Relaxed structures from a DFT study of Sb on Al's site at the Sb core of the 30° Shockley partial in AlSb (F-43m)

They can include metastable forms and reference structures, such as a clean host or a free molecule. Learned potentials proposed many of the starting structures, and made any amorphous part.

The defect in the dipole's cell (Al287Sb289, charge +2, net moment 0.8 μB), relaxed in r2SCAN:
576
Lattice="23.3494 -21.4254 1.0394 22.1577 21.4254 -0.9375 0 0 17.4789" pbc="T T T"
Sb 13.615 10.254 -0.402
Al 16.158 11.133 -0.265
Al 31.296 11.137 -0.326
Sb 18.736 6.689 -0.214
Sb 26.314 6.668 -0.178
Al 21.266 7.566 -0.178
Al 28.829 7.551 -0.236
Sb 21.233 10.241 -0.192
Sb 28.793 10.225 -0.241
Al 23.759 11.122 -0.186
Sb 16.184 13.814 -0.235
Al 18.722 14.697 -0.159
Al 26.277 14.681 -0.177
Al 18.811 4.017 -0.143
Al 26.392 3.996 -0.117
Sb 23.757 13.8 -0.145
Sb 18.79 17.375 -0.062
Sb 26.3 17.364 -0.088
Al 24.009 0.435 0.037
Al 16.602 0.464 0.022
Al 21.326 18.281 -0.035
Sb 14.144 -0.484 0.076
Al 14.157 -3.17 0.27
Al 29.274 -3.12 0.253
Sb 31.913 -7.561 0.421
Sb 34.464 -3.913 0.416
Al 11.694 -6.891 0.48
Al 34.445 -6.616 0.523
Sb 11.729 -4.258 0.452
Sb 9.138 -7.628 0.647
Al 6.659 -3.197 0.778
Al 37.022 -3.071 0.91
Sb 6.718 -0.474 0.893
Al 4.258 0.509 1.091
Sb 44.891 -0.462 1.172
Al 42.392 0.45 1.237
Sb 4.595 3.159 1.328
Al 7.148 4.03 1.348
Sb 37.194 -0.412 1.377
Sb 7.241 6.703 1.494
Al 37.578 4.077 1.616
Sb 10.585 -0.766 1.723
Sb 37.623 6.738 1.659
Al 9.797 7.553 1.693
Sb 12.447 3.081 1.821
Sb 35.074 3.251 1.813
Al 32.589 7.616 1.807
Sb 32.572 10.277 1.832
Al 12.347 11.172 1.759
Al 14.984 4.012 1.949
Sb 14.916 6.686 1.864
Sb 30.097 6.676 1.941
Sb 17.431 10.248 1.934
Al 30.164 4 2.008
Sb 22.531 6.674 2.016
Al 17.455 7.571 1.958
Al 25.053 7.557 2.007
Sb 25.017 10.232 1.996
Al 19.965 11.129 1.991
Al 27.536 11.112 1.953
Sb 19.977 13.807 2.03
Sb 27.525 13.788 1.991
Al 22.504 14.694 2.05
Sb 32.743 -0.458 2.12
Sb 20.082 3.117 2.064
Sb 27.658 3.105 2.071
Al 22.606 4.001 2.08
Sb 22.554 17.373 2.146
Al 25.075 18.274 2.125
Sb 25.308 -0.459 2.217
Al 20.245 0.449 2.235
Al 27.819 0.433 2.181
Al 12.883 0.465 2.207
Sb 17.735 -0.448 2.276
Sb 20.397 -18.296 2.396
Al 22.913 -17.384 2.357
Sb 22.99 -14.71 2.442
Al 25.514 -13.812 2.449
Al 22.995 -6.686 2.444
Sb 22.934 -4.013 2.368
Al 17.885 -3.121 2.389
Al 25.456 -3.129 2.378
Al 17.974 -13.804 2.505
Sb 17.981 -11.134 2.53
Sb 25.547 -11.138 2.48
Al 28.08 -10.258 2.53
Al 20.496 -10.246 2.481
Sb 20.475 -7.573 2.458
Sb 28.075 -7.582 2.498
Al 15.426 -6.707 2.537
Sb 15.382 -4.03 2.476
Sb 30.567 -4.014 2.479
Al 33.092 -3.081 2.533
Al 30.608 -6.69 2.58
Al 10.421 -3.323 2.573
Al 35.054 0.713 2.627
Sb 33.168 -11.178 2.688
Al 12.94 -10.293 2.671
Sb 12.927 -7.628 2.699
Sb 35.716 -7.557 2.74
Al 7.877 -6.753 2.85
Sb 7.897 -4.07 2.931
Al 38.264 -6.703 2.979
Sb 38.323 -4.023 3.072
Al 40.883 -3.146 3.168
Sb 8.283 0.355 3.189
Sb 3.06 -0.464 3.252
Al 0.567 0.464 3.303
Sb 41.149 -0.476 3.404
Al 38.65 0.397 3.514
Sb 8.475 3.229 3.578
Sb 38.802 3.097 3.753
Sb 11.072 6.622 3.915
Al 36.369 7.607 3.861
Al 11.126 3.921 3.961
Al 33.872 4.176 4.007
Sb 33.832 6.814 3.999
Al 13.618 7.556 4.027
Sb 13.612 10.249 3.97
Al 31.312 11.134 4.036
Al 28.836 7.565 4.13
Sb 28.8 10.238 4.128
Al 16.153 11.136 4.108
Sb 16.172 13.82 4.139
Sb 16.262 3.115 4.174
Sb 31.43 3.102 4.18
Al 18.8 4.003 4.231
Al 26.393 3.997 4.249
Sb 18.727 6.677 4.157
Sb 26.323 6.671 4.189
Al 21.258 7.559 4.194
Sb 21.23 10.235 4.177
Al 23.756 11.119 4.184
Sb 23.759 13.797 4.224
Al 18.711 14.697 4.217
Al 26.279 14.679 4.194
Al 31.525 0.406 4.33
Sb 23.88 3.109 4.273
Sb 18.767 17.376 4.321
Sb 26.315 17.361 4.283
Al 21.3 18.281 4.343
Sb 21.541 -0.452 4.407
Sb 29.024 -0.464 4.41
Al 24.047 0.438 4.392
Al 16.412 0.451 4.428
Sb 24.154 -18.285 4.541
Al 21.666 -3.124 4.543
Sb 13.875 -0.471 4.535
Al 19.141 -17.397 4.595
Al 26.681 -17.359 4.557
Sb 26.773 -14.692 4.641
Al 21.731 -13.818 4.634
Sb 24.262 -7.577 4.638
Al 19.214 -6.69 4.644
Sb 19.155 -4.018 4.571
Sb 26.735 -4.023 4.585
Al 29.261 -3.126 4.629
Sb 19.215 -14.719 4.674
Al 29.315 -13.82 4.711
Sb 21.753 -11.142 4.663
Sb 29.361 -11.14 4.729
Al 16.724 -10.255 4.724
Al 24.276 -10.251 4.662
Sb 16.703 -7.585 4.707
Al 26.791 -6.697 4.669
Al 14.11 -3.142 4.652
Sb 14.219 -11.162 4.823
Al 31.902 -10.252 4.848
Sb 31.918 -7.559 4.789
Sb 34.483 -3.911 4.781
Al 11.631 -6.698 4.864
Al 34.452 -6.616 4.89
Sb 11.598 -3.993 4.866
Sb 9.135 -7.62 5.013
Al 6.678 -3.197 5.175
Al 35.111 0.712 5.243
Al 37.062 -3.104 5.26
Al 4.274 0.504 5.444
Sb 6.73 -0.514 5.52
Sb 44.813 -0.461 5.571
Al 42.314 0.451 5.646
Sb 37.428 -0.479 5.724
Sb 4.596 3.155 5.697
Al 7.151 4.017 5.813
Sb 7.242 6.696 5.861
Al 37.604 4.078 5.952
Sb 37.633 6.738 6.025
Sb 35.117 3.228 6.138
Al 9.797 7.551 6.07
Al 12.345 11.173 6.13
Sb 12.409 3.049 6.231
Sb 14.902 6.667 6.241
Al 32.583 7.625 6.21
Sb 32.569 10.284 6.214
Al 14.961 3.986 6.33
Al 30.154 4.005 6.344
Sb 30.092 6.681 6.31
Al 17.444 7.56 6.327
Sb 17.427 10.239 6.301
Al 27.531 11.103 6.325
Sb 20.088 3.116 6.431
Sb 27.65 3.106 6.44
Al 22.61 3.999 6.448
Sb 22.532 6.672 6.383
Al 25.053 7.552 6.373
Sb 25.013 10.225 6.365
Al 19.962 11.121 6.359
Sb 19.977 13.8 6.396
Sb 27.515 13.775 6.367
Al 22.503 14.691 6.416
Sb 32.961 -0.398 6.476
Sb 22.554 17.37 6.507
Al 25.072 18.278 6.488
Sb 17.765 -0.456 6.575
Sb 25.277 -0.463 6.605
Al 20.266 0.447 6.565
Al 27.778 0.433 6.581
Al 22.897 -17.381 6.736
Sb 22.93 -4.015 6.743
Al 17.887 -3.127 6.743
Sb 20.378 -18.296 6.772
Sb 22.984 -14.707 6.815
Al 25.508 -13.805 6.829
Sb 20.474 -7.574 6.833
Al 22.994 -6.688 6.817
Sb 15.386 -4.04 6.82
Sb 30.592 -3.992 6.843
Al 25.451 -3.132 6.75
Al 12.664 0.425 6.783
Al 17.98 -13.802 6.872
Sb 17.983 -11.133 6.902
Sb 25.547 -11.131 6.852
Al 20.498 -10.246 6.853
Al 28.082 -10.25 6.903
Sb 28.085 -7.571 6.867
Al 15.432 -6.714 6.892
Al 30.62 -6.674 6.948
Al 33.123 -3.047 6.89
Al 12.939 -10.297 7.004
Sb 12.93 -7.633 6.991
Sb 33.167 -11.181 7.057
Sb 35.711 -7.556 7.113
Al 7.87 -6.784 7.226
Al 10.373 -3.282 7.172
Sb 7.87 -4.122 7.332
Al 38.257 -6.7 7.361
Sb 38.303 -4.017 7.471
Al 40.859 -3.136 7.553
Sb 3.054 -0.46 7.603
Al 0.569 0.469 7.653
Al 8.001 0.505 7.668
Sb 10.365 -0.665 7.802
Sb 41.052 -0.458 7.828
Al 38.544 0.471 7.973
Sb 8.463 3.129 7.987
Sb 38.782 3.145 8.138
Al 36.366 7.609 8.225
Al 11.066 3.94 8.334
Sb 11.069 6.633 8.292
Sb 13.613 10.252 8.339
Al 33.87 4.053 8.351
Sb 33.857 6.724 8.357
Al 13.611 7.561 8.399
Al 31.297 11.13 8.411
Sb 16.285 3.115 8.54
Sb 31.394 3.13 8.538
Sb 18.734 6.686 8.525
Al 28.829 7.55 8.503
Sb 21.231 10.238 8.547
Sb 28.793 10.222 8.499
Al 16.156 11.131 8.476
Sb 16.181 13.813 8.505
Al 31.609 0.468 8.618
Sb 23.877 3.105 8.646
Al 18.81 4.014 8.597
Al 26.392 3.995 8.622
Sb 26.313 6.667 8.561
Al 21.264 7.563 8.562
Al 23.756 11.119 8.554
Sb 23.754 13.796 8.594
Al 18.719 14.695 8.583
Al 26.271 14.682 8.563
Sb 29.102 -0.454 8.745
Sb 18.783 17.374 8.68
Sb 26.295 17.36 8.652
Al 21.317 18.28 8.711
Sb 14.123 -0.494 8.843
Sb 21.499 -0.452 8.784
Al 24.011 0.434 8.772
Al 16.58 0.457 8.767
Sb 24.154 -18.283 8.908
Al 26.684 -17.368 8.934
Sb 19.141 -4.015 8.941
Al 21.655 -3.123 8.913
Al 19.139 -17.39 8.975
Sb 19.213 -14.714 9.048
Sb 26.776 -14.698 9.01
Al 21.73 -13.815 9.009
Sb 21.756 -11.14 9.034
Al 24.279 -10.248 9.035
Sb 24.268 -7.574 9.008
Al 19.203 -6.69 9.014
Al 26.798 -6.69 9.037
Sb 26.746 -4.015 8.951
Al 14.149 -3.175 9.018
Al 29.274 -3.12 8.992
Al 29.319 -13.825 9.087
Sb 29.36 -11.144 9.098
Al 16.713 -10.258 9.093
Sb 16.689 -7.586 9.078
Sb 14.198 -11.147 9.187
Al 31.9 -10.254 9.218
Sb 31.913 -7.561 9.16
Al 11.689 -6.876 9.225
Sb 11.717 -4.244 9.218
Sb 34.464 -3.913 9.156
Al 34.445 -6.616 9.263
Sb 9.141 -7.64 9.385
Al 6.64 -3.163 9.527
Al 37.022 -3.07 9.651
Sb 6.68 -0.471 9.741
Al 4.237 0.497 9.82
Sb 44.867 -0.464 9.938
Al 42.374 0.452 9.99
Sb 37.196 -0.411 10.119
Sb 4.602 3.151 10.07
Al 7.169 4.025 10.161
Sb 7.238 6.7 10.244
Al 37.578 4.077 10.355
Sb 37.623 6.737 10.397
Al 9.792 7.557 10.443
Al 32.589 7.612 10.546
Al 12.346 11.174 10.5
Sb 12.449 3.077 10.562
Sb 35.074 3.252 10.553
Sb 14.917 6.686 10.605
Sb 32.573 10.271 10.571
Sb 10.443 -0.675 10.735
Al 14.979 4.01 10.687
Al 30.163 3.999 10.747
Sb 30.097 6.674 10.68
Al 17.454 7.571 10.697
Al 25.052 7.555 10.746
Sb 17.432 10.249 10.673
Sb 25.015 10.228 10.734
Al 19.966 11.129 10.73
Al 27.533 11.108 10.692
Sb 27.523 13.781 10.728
Sb 20.085 3.117 10.803
Sb 27.657 3.104 10.81
Al 22.608 4 10.819
Sb 22.531 6.673 10.754
Sb 19.978 13.808 10.77
Al 22.505 14.696 10.789
Sb 32.743 -0.458 10.86
Al 27.819 0.432 10.919
Sb 22.557 17.374 10.886
Al 25.078 18.281 10.863
Sb 17.752 -0.452 11.003
Sb 25.308 -0.459 10.954
Al 12.832 0.447 10.957
Al 20.255 0.448 10.968
Sb 20.39 -18.295 11.14
Al 22.906 -17.38 11.107
Sb 22.934 -4.013 11.106
Al 17.89 -3.125 11.126
Al 25.457 -3.129 11.116
Sb 22.987 -14.708 11.186
Al 17.974 -13.805 11.245
Al 25.513 -13.811 11.2
Sb 25.546 -11.138 11.224
Al 20.497 -10.246 11.22
Sb 20.475 -7.574 11.197
Sb 28.074 -7.581 11.239
Al 22.995 -6.686 11.183
Sb 15.391 -4.04 11.212
Sb 30.566 -4.014 11.219
Sb 17.981 -11.135 11.268
Al 28.079 -10.256 11.273
Al 15.431 -6.715 11.274
Al 30.607 -6.689 11.32
Al 10.404 -3.297 11.329
Al 33.091 -3.081 11.273
Sb 33.167 -11.175 11.429
Al 12.943 -10.306 11.403
Sb 12.935 -7.646 11.425
Al 35.054 0.714 11.368
Sb 35.716 -7.555 11.48
Al 7.876 -6.767 11.583
Al 38.264 -6.702 11.719
Sb 7.892 -4.101 11.652
Sb 38.323 -4.022 11.813
Al 8.178 0.454 11.778
Al 40.882 -3.146 11.912
Sb 3.067 -0.46 12.004
Al 0.576 0.465 12.057
Sb 41.145 -0.476 12.158
Al 38.646 0.398 12.262
Sb 8.509 3.083 12.314
Sb 38.799 3.099 12.495
Al 36.369 7.604 12.6
Al 11.088 3.922 12.678
Al 33.871 4.175 12.747
Sb 11.081 6.622 12.653
Sb 33.831 6.814 12.74
Sb 13.615 10.253 12.709
Al 13.617 7.56 12.765
Al 16.155 11.139 12.847
Al 31.312 11.127 12.776
Sb 16.269 3.116 12.909
Sb 31.429 3.101 12.919
Sb 18.731 6.68 12.896
Sb 26.322 6.67 12.928
Al 21.261 7.562 12.932
Al 28.836 7.562 12.869
Sb 21.234 10.239 12.916
Sb 28.799 10.235 12.866
Al 23.759 11.124 12.923
Sb 16.175 13.823 12.879
Al 26.288 14.691 12.929
Sb 23.881 3.109 13.013
Al 18.804 4.006 12.969
Al 26.393 3.996 12.989
Sb 23.767 13.803 12.961
Al 18.715 14.699 12.957
Sb 26.341 17.374 13.013
Sb 21.546 -0.452 13.144
Al 24.05 0.438 13.13
Al 31.523 0.406 13.07
Sb 18.774 17.378 13.062
Al 21.309 18.282 13.083
Sb 13.93 -0.48 13.236
Sb 29.022 -0.464 13.15
Al 16.446 0.452 13.153
Sb 24.159 -18.285 13.282
Al 19.138 -17.396 13.339
Al 26.693 -17.375 13.3
Sb 19.159 -4.019 13.309
Sb 26.733 -4.022 13.325
Al 21.669 -3.123 13.282
Sb 19.213 -14.718 13.416
Sb 26.779 -14.702 13.385
Al 21.729 -13.816 13.378
Sb 21.751 -11.14 13.405
Al 24.274 -10.249 13.404
Sb 16.705 -7.588 13.446
Sb 24.26 -7.575 13.379
Al 19.216 -6.691 13.383
Al 26.79 -6.695 13.409
Al 14.119 -3.152 13.385
Al 29.26 -3.125 13.369
Al 29.318 -13.817 13.457
Sb 29.361 -11.137 13.471
Al 16.724 -10.258 13.464
Sb 31.918 -7.557 13.53
Sb 34.482 -3.91 13.521
Sb 14.22 -11.167 13.56
Al 31.901 -10.249 13.589
Al 11.642 -6.733 13.589
Al 34.451 -6.614 13.63
Sb 11.619 -4.044 13.572
Sb 9.137 -7.629 13.748
Al 6.706 -3.162 13.878
Al 37.062 -3.104 14.001
Sb 6.96 -0.476 14.005
Al 35.108 0.714 13.984
Al 4.439 0.466 14.131
Sb 44.83 -0.461 14.324
Al 42.326 0.451 14.395
Sb 4.639 3.135 14.424
Sb 37.423 -0.479 14.469
Al 7.198 4.006 14.487
Sb 7.253 6.686 14.596
Al 37.602 4.081 14.695
Sb 37.631 6.74 14.768
Al 9.8 7.554 14.8
Sb 12.421 3.062 14.942
Sb 35.115 3.23 14.879
Al 12.347 11.176 14.868
Sb 14.909 6.674 14.976
Sb 30.091 6.68 15.05
Al 32.582 7.626 14.951
Sb 17.432 10.244 15.039
Sb 32.569 10.285 14.957
Al 14.966 3.994 15.061
Al 30.153 4.005 15.084
Sb 22.533 6.674 15.123
Al 17.449 7.565 15.065
Al 25.054 7.553 15.112
Sb 25.014 10.227 15.104
Al 19.967 11.126 15.098
Al 27.532 11.103 15.062
Sb 19.985 13.805 15.135
Sb 27.517 13.776 15.103
Sb 32.958 -0.398 15.216
Sb 20.09 3.118 15.171
Sb 27.649 3.106 15.181
Al 22.612 4.001 15.188
Al 22.512 14.697 15.153
Sb 22.573 17.376 15.245
Al 25.097 18.283 15.214
Sb 17.781 -0.455 15.31
Sb 25.275 -0.462 15.347
Al 20.278 0.449 15.305
Al 27.776 0.433 15.322
Al 12.735 0.44 15.447
Sb 20.382 -18.295 15.512
Al 22.902 -17.383 15.474
Sb 22.929 -4.014 15.484
Al 17.893 -3.127 15.482
Al 25.451 -3.131 15.491
Sb 22.985 -14.709 15.555
Al 17.978 -13.801 15.613
Al 25.511 -13.807 15.565
Sb 17.981 -11.131 15.644
Sb 25.548 -11.133 15.592
Al 20.496 -10.244 15.594
Al 28.081 -10.247 15.642
Sb 20.472 -7.572 15.575
Sb 28.084 -7.569 15.608
Al 15.435 -6.717 15.631
Al 22.992 -6.686 15.558
Sb 15.394 -4.042 15.556
Sb 30.591 -3.991 15.583
Al 33.122 -3.046 15.63
Al 12.942 -10.307 15.744
Sb 12.936 -7.647 15.727
Al 30.619 -6.673 15.688
Sb 33.17 -11.178 15.795
Sb 35.712 -7.554 15.852
Al 10.395 -3.339 15.85
Al 7.872 -6.784 15.957
Sb 7.874 -4.119 16.043
Al 38.258 -6.699 16.1
Sb 38.305 -4.017 16.21
Al 40.862 -3.135 16.292
Sb 10.444 -0.706 16.314
Sb 3.158 -0.456 16.304
Al 8.085 0.49 16.272
Al 0.643 0.461 16.379
Sb 41.052 -0.458 16.568
Al 38.545 0.472 16.713
Sb 8.489 3.114 16.693
Sb 38.783 3.146 16.878
Sb 11.075 6.631 17.022
Al 36.365 7.612 16.969
Al 11.081 3.937 17.054
Al 33.869 4.054 17.092
Sb 33.856 6.725 17.098
Al 13.615 7.562 17.134
Sb 16.285 3.12 17.277
Sb 31.394 3.131 17.278
Al 31.608 0.468 17.359
Sb 23.877 3.106 17.386
Sb 21.496 -0.45 17.531
Sb 29.101 -0.453 17.485
Sb 24.172 -18.287 17.64
Al 26.702 -17.377 17.642
Al 19.14 -17.39 17.714
Sb 26.784 -14.705 17.743
Al 21.729 -13.815 17.746
Sb 24.268 -7.573 17.747
Sb 19.139 -4.012 17.684
Sb 26.745 -4.015 17.692
Al 21.654 -3.122 17.655
Sb 19.213 -14.714 17.787
Al 29.324 -13.826 17.807
Sb 21.756 -11.14 17.774
Sb 29.362 -11.145 17.835
Al 16.711 -10.256 17.836
Al 24.278 -10.247 17.772
Sb 16.686 -7.582 17.822
Al 19.201 -6.687 17.756
Al 26.797 -6.689 17.777
Sb 14.196 -11.143 17.935
Al 31.902 -10.254 17.954
